We ran PET-OMat-S (machine-learned potential) on a (11-20)-oriented surface of PbMgSe₂ [R-3m] (4.1 Å thick film) and found that its surface energy is 0.18 J/m².
When the (100) surface of CdHgS2 [Pca21] (7.2 Å film) is calculated with r2SCAN meta-GGA, the surface energy is 0.28 J/m².